formula, system, method, work function [eV]
NbPtS4, "two-dimensional (2D) nanosheet, +1.2% biaxial strain in its plane", PBE, 5.41